Computed values

Q: What does r²SCAN on r²SCAN+rVV10 geometries give for a Cl atom (bonded to Ge) of intact adsorbed GeCl4 on bare NiSi(010), in the setting Pnma, whose b is the shortest axis (coverage 0.89 per nm²) (remark: the thin slab distorts; the surface is metastable, as it has a lower form; partly dissociated, with a bond stretched by over 18%; at best metastable, as a reacted form is lower; a charge-transfer final state, so the main line may lie higher)?
A: The q_Bader(Cl) with the core hole (hole charge included) is 0.06 e and the Bader electrons gained by the adsorbate upon core-hole creation (overestimates the charge transfer) is 0.68.

Q: What does DFT (r2SCAN) give for a Cl–Re defect pair (Cl_{S}–Re_{Mo}) in 2H-MoS2 (P6_3/mmc, hexagonal) (2H polytype, at the measured lattice, charge 0, atom: Cl with 2 Mo at 2.49 Å, 4 S at 2.97 to 3.21 Å and 1 Re at 3.12 Å, part of the defect)?
A: The ground-state q_Bader(Cl) is -0.52 e.

Task: estimate the r²SCAN on r²SCAN+rVV10 geometries result for a Cl atom (bonded to Al) of intact adsorbed AlCl3 on bare W(110) (coverage 0.88 per nm²) (remark: at best metastable, as a reacted form is lower).
Answer: Bader atomic charge q(Cl) in the electronic ground state -0.80 e

Task: estimate the r²SCAN on r²SCAN+rVV10 geometries result for a Cl atom (in ClH3NSi; bonded to Si) of the adsorbed product of the step O-SiHCl2* + NH3 → O-SiHCl(NH2)* + HCl (earlier: SiHCl3 binds at O-H and loses Cl as HCl) on α-cristobalite SiO2(101) with 4.9 Q³ silanols/nm² (surface coverage 0.61 nm⁻²) (remark: the product may have lower forms).
Answer: Bader atomic charge q(Cl) in the electronic ground state -0.77 e, q_Bader(Cl) with the core hole (hole charge included) 0.04 e and Bader electrons gained by the adsorbate upon core-hole creation (overestimates the charge transfer) 0.10

Task: estimate the r²SCAN on r²SCAN+rVV10 geometries result for a Cl atom (in Cl4Mo; bonded to Mo, and to Ag of the surface; one of 3 alike) of the adsorbed product of the step MoCl5 → MoCl4* + Cl* on bare (111)-oriented silver surface (surface coverage 0.87 nm⁻²) (remark: may be in another magnetic state; the product may have lower forms).
Answer: Bader atomic charge q(Cl) in the electronic ground state -0.56 e and difference between the highest and lowest initial-state Cl 2p3/2 shifts of like atoms 0.09 eV

Q: What does r²SCAN on r²SCAN+rVV10 geometries give for a Cl atom (bonded to Al, and to Cu of the surface; Cl-Al 2.20 Å, Cl-surface Cu 2.60 Å) of intact adsorbed Al2Cl6 on bare (111)-oriented copper surface (surface coverage 1.14 nm⁻²) (remark: partly dissociated, with a bond stretched by over 18%; at best metastable, as a reacted form is lower)?
A: The Bader atomic charge q(Cl) in the electronic ground state is -0.74 e, the q_Bader(Cl) with the core hole (hole charge included) is -0.08 e and the Bader electrons gained by the adsorbate upon core-hole creation (overestimates the charge transfer) is 0.59.

Q: What does r²SCAN on r²SCAN+rVV10 geometries give for a Cl atom (bonded to Al of the surface) of reacted WCl6 (split into Cl5OW (with O from the slab, on Al) and Cl (on Al)) on bare α-Al2O3(0001) (coverage 0.73 per nm²) (remark: other products may be lower)?
A: The Bader atomic charge q(Cl) in the electronic ground state is -0.80 e, the q_Bader(Cl) with the core hole (hole charge included) is 0.02 e and the Bader electrons gained by the adsorbate upon core-hole creation (overestimates the charge transfer) is 0.16.

Task: estimate the r²SCAN on r²SCAN+rVV10 geometries result for a surface Cl atom (bonded to Al of the adsorbate; 0.5 Å below the adsorbate-free surface's top heavy atom) beside reacted AlMe3 (split into C2H6AlCl (with Cl from the slab, on Cl) and CH3 (on Si)) on Si0.5Ge0.5(100)-(2×1):Cl with one Cl per dimer atom (surface coverage 0.82 nm⁻²) (remark: one random arrangement of the alloy; other products may be lower).
Answer: Bader atomic charge q(Cl) in the electronic ground state -0.83 e and q_Bader(Cl) with the core hole (hole charge included) -0.07 e